TiWSi4 (space group F222), neutral tungsten vacancy, supercell size: 36 atoms by PBEsol -> mean outward displacement of first-shell atoms from the defect site -0.068 angstrom, maximum displacement of a host atom from its unrelaxed position 0.190 angstrom
HfSnSSe3 (space group P3m1), neutral hafnium vacancy, supercell size: 24 atoms, reference: pure elements by PET-OMat-S+D3(BJ) (machine-learned potential) -> formation enthalpy 6.99 eV